DFT results

Formula, Symmetry, Functional, Remark, Formation energy [eV per atom], measured
MgLa2FeSe3S3, R3, GGA-PBEsol, -, -1.30, -
monoclinic BiSbSSeTe, "Pm, no. 6", r2SCAN+D3(BJ), -, -0.31, -
Ba3Nb2CrO9, P-3m1, HSE06 hybrid DFT, doubtful: it includes the strain energy of another functional's geometry, -2.88, -
tetragonal Rh4MnTi5, "P4/mmm, no. 123", PET-OMat-S (machine-learned potential), -, -0.69, -
Ag2In2S3Te, C2, BEEF-vdW, doubtful: it includes the strain energy of another functional's geometry, -0.40, -
cubic Pt7Co, "Fm-3m, no. 225", OFR2, -, -0.04, -
orthorhombic GaPd2GdSi2, "Cmmm, no. 65", r2SCAN meta-GGA, -, -0.68, -
BS2, P21/c, r2SCAN+D3(BJ), -, -0.53, -
tetragonal PdKCsH4, "I-4m2, no. 119", AM05, doubtful: it includes the strain energy of another functional's geometry, -0.36, -
orthorhombic Ag2SbTe2Se, "Cmc2_1, no. 36", DFT-LDA, doubtful: it includes the strain energy of another functional's geometry, 0.05, -
LaZn2GeN, Cmcm, PET-OMAD-S (machine-learned potential), -, -0.56, -
rhombohedral Ni3Pt, "R-3m, no. 166", DFT-LDA, doubtful: it includes the strain energy of another functional's geometry, 0.07, -
Ag2SiTe3, Cmc21, r2SCAN+rVV10, doubtful: it includes the strain energy of another functional's geometry, -0.06, -
tetragonal SnTi2, "I4/mmm, no. 139", DFT-LDA, -, -0.40, -
V2FeNi3Zn6, I4mm, SevenNet-l3i5 (machine-learned potential), -, -0.10, -
monoclinic AlIn4As3Sb2, "Cm, no. 8", PET-MAD-S 1.6 (machine-learned potential), -, -0.33, -
β-distrontium silicate, -, DFT-LDA, doubtful: it includes the strain energy of another functional's geometry, -3.41, formation enthalpy = -2329 kJ/mol (monoclinic)
AlVO4, F-43m, DFT-LDA, doubtful: it includes the strain energy of another functional's geometry, -2.80, -
CoPtCuAl5, P4mm, GGA-PBEsol, -, -0.44, -
tetragonal Ni4Co4Fe, "I4/mmm, no. 139", HSE06 hybrid DFT, doubtful: it includes the strain energy of another functional's geometry, -0.10, -
tetragonal NiRh2Mg, "I-4m2, no. 119", SevenNet-l3i5 (machine-learned potential), -, -0.17, -
monoclinic IrCuS2, "P2_1/m, no. 11", MS2, doubtful: it includes the strain energy of another functional's geometry, -0.18, -
orthorhombic ZnCaO2, "Pnma, no. 62", GGA-PBEsol, -, -2.25, -
hexagonal Ru2CaBa3O9, "P6_3/mmc, no. 194", GGA-PBEsol, not the ground state, -2.19, -